Computed values

Within r2SCAN, SrSnSe2 [R-3m] is found to have a volumetric mass density of 5.12 g/cm3, a signed distance to the hull of all other phases (positive above) of 74 meV per atom and a cohesion energy of 3.87 eV per atom.

uranyl metavanadate (UV2O8) [C2/m] (no spin) was studied in r2SCAN+rVV10, where its volumetric mass density equals 5.55 g/cm3 and its cohesion energy equals 6.25 eV per atom. Experiment gives UV2O8 (orthorhombic, Pnma) a density of 4.43 g/cm³ (experimental density).

CaZn(SeCN)4 [I-4] was studied in r2SCAN, where its volumetric mass density equals 2.75 g/cm3, its signed distance to the hull of all other phases (positive above) equals 347 meV per atom and its cohesion energy equals 4.63 eV per atom.

Within r2SCAN+rVV10, Hg3As4O12 [P-31m] is found to have a volumetric mass density of 7.04 g/cm3, a signed distance to the hull of all other phases (positive above) of 0 meV per atom and a cohesion energy of 3.71 eV per atom.

AgI3 [P-6m2] was studied in r2SCAN, where its volumetric mass density equals 5.16 g/cm3 and its cohesion energy equals 1.74 eV per atom.

Within r2SCAN, Ca2Nb2O7 [Pna21] is found to have a volumetric mass density of 4.41 g/cm3, a signed distance to the hull of all other phases (positive above) of 38 meV per atom and a cohesion energy of 6.52 eV per atom. Experiment gives Ca2Nb2O7 (P21) a density of 4.39 g/cm³.

Within PBE, Ac2Ni2I [R-3m] is found to have a volumetric mass density of 8.01 g/cm3, a signed distance to the hull of all other phases (positive above) of -96 meV per atom, a cohesion energy of 4.34 eV per atom and a DOS at EF of 0.79 per eV per atom.

LiSi8 [R3m] was studied in r2SCAN, where its volumetric mass density equals 2.32 g/cm3, its cohesion energy equals 4.25 eV per atom and its DOS at EF equals 0.267 per eV per atom.

Within r2SCAN, NbRhGe [Pnma] is found to have a volumetric mass density of 9.65 g/cm3, a signed distance to the hull of all other phases (positive above) of -109 meV per atom, a cohesion energy of 5.91 eV per atom and a DOS at EF of 0.20 per eV per atom.

tantalum trisulfide (TaS3) [P2_1/m] was studied in vdW-DF3-opt2, where its volumetric mass density equals 6.42 g/cm3, its signed distance to the hull of all other phases (positive above) equals 33 meV per atom and its DOS at EF equals 0.23 per eV per atom. In experiments on TaS3 (monoclinic, P21/m), the density is 6.2 g/cm³ (X-ray diffraction).

ScNi4Tl [F-43m] was studied in r2SCAN, where its volumetric mass density equals 9.93 g/cm3, its signed distance to the hull of all other phases (positive above) equals 22 meV per atom, its cohesion energy equals 4.36 eV per atom and its DOS at EF equals 0.72 per eV per atom.

Within r2SCAN+rVV10, SbAs [R3m] is found to have a volumetric mass density of 6.31 g/cm3, a signed distance to the hull of all other phases (positive above) of -11 meV per atom, a cohesion energy of 2.94 eV per atom and a DOS at EF of 0.09 per eV per atom. Experiment gives SbAs (allemontite, R-3m) a density of 6.15 g/cm³.

Nb12SnGeSb2 [Fm-3] was studied in r2SCAN, where its volumetric mass density equals 8.86 g/cm3, its signed distance to the hull of all other phases (positive above) equals 14 meV per atom, its cohesion energy equals 5.91 eV per atom and its DOS at EF equals 0.96 per eV per atom.

CuHgSBr [Pna21] was studied in r2SCAN+rVV10, where its volumetric mass density equals 6.64 g/cm3, its signed distance to the hull of all other phases (positive above) equals 32 meV per atom and its cohesion energy equals 2.72 eV per atom. Experiment gives CuHgSBr (orthorhombic) a density of 6.6 g/cm³ (298 K, calculated from X-ray cell).

Within PBEsol, Zr3Ti2Sn3 [P6_3/mcm] is found to have a volumetric mass density of 7.39 g/cm3 and a DOS at EF of 0.57 per eV per atom.

Sr2PI [R-3m] was studied in r2SCAN+rVV10, where its volumetric mass density equals 4.05 g/cm3, its signed distance to the hull of all other phases (positive above) equals -75 meV per atom and its cohesion energy equals 3.90 eV per atom.

Within r2SCAN+rVV10, KAgTe [P4/nmm] is found to have a volumetric mass density of 5.11 g/cm3, a signed distance to the hull of all other phases (positive above) of 15 meV per atom and a cohesion energy of 2.93 eV per atom.

Within r2SCAN, Pb3GeS4 [Pm-3m] is found to have a volumetric mass density of 6.77 g/cm3, a signed distance to the hull of all other phases (positive above) of 118 meV per atom and a cohesion energy of 3.49 eV per atom.

Tl2MoO4 [Pna21] was studied in r2SCAN+rVV10, where its volumetric mass density equals 7.12 g/cm3, its signed distance to the hull of all other phases (positive above) equals 12 meV per atom and its cohesion energy equals 4.82 eV per atom.

Within r2SCAN, NaAgTe [Pnma] is found to have a volumetric mass density of 5.67 g/cm3 and a cohesion energy of 2.73 eV per atom.

CaPtGe [P63/mmc] was studied in PBEsol, where its volumetric mass density equals 8.55 g/cm3 and its DOS at EF equals 0.42 per eV per atom.

Ba3TiO5 [Amm2] was studied in r2SCAN, where its volumetric mass density equals 5.96 g/cm3, its signed distance to the hull of all other phases (positive above) equals 21 meV per atom and its cohesion energy equals 5.93 eV per atom.

Within r2SCAN+rVV10, NaNbTe2 [R3m] is found to have a volumetric mass density of 6.15 g/cm3, a signed distance to the hull of all other phases (positive above) of 8 meV per atom and a cohesion energy of 3.99 eV per atom.

Within r2SCAN+rVV10, HoMo6S8 [R-3] is found to have a volumetric mass density of 6.19 g/cm3, a signed distance to the hull of all other phases (positive above) of -24 meV per atom and a DOS at EF of 0.36 per eV per atom.

Within r2SCAN, UMoCo2 [P222_1] is found to have a volumetric mass density of 13.37 g/cm3, a signed distance to the hull of all other phases (positive above) of 243 meV per atom, a cohesion energy of 4.96 eV per atom and a DOS at EF of 1.00 per eV per atom.

Within r2SCAN+rVV10, NaBeP [P6_3/mmc] is found to have a volumetric mass density of 2.06 g/cm3, a signed distance to the hull of all other phases (positive above) of -112 meV per atom and a cohesion energy of 3.44 eV per atom.

LaY [R-3m] was studied in PBEsol, where its volumetric mass density equals 5.79 g/cm3 and its DOS at EF equals 1.59 per eV per atom.

indium fluoride (InF3) [R-3c] was studied in r2SCAN, where its volumetric mass density equals 4.83 g/cm3, its signed distance to the hull of all other phases (positive above) equals -920 meV per atom and its cohesion energy equals 4.04 eV per atom. Measurements on InF3 (R-3c) find a density of 4.39 g/cm³ (hexagonal, 298 K) and a cohesive energy of 4.31 eV per atom (heats of formation).

Within r2SCAN, Ba2NiSi [Pbcm] is found to have a volumetric mass density of 5.36 g/cm3, a cohesion energy of 3.61 eV per atom and a DOS at EF of 0.422 per eV per atom.

ZrRuRhCu [F-43m] was studied in LDA, where its volumetric mass density equals 10.42 g/cm3 and its DOS at EF equals 1.01 per eV per atom.

KBa2 [P6_3/mmc] was studied in r2SCAN, where its volumetric mass density equals 2.30 g/cm3, its cohesion energy equals 1.45 eV per atom and its DOS at EF equals 1.047 per eV per atom.

Within r2SCAN, TcAlGe [P4/nmm] is found to have a volumetric mass density of 7.66 g/cm3 and a signed distance to the hull of all other phases (positive above) of 34 meV per atom.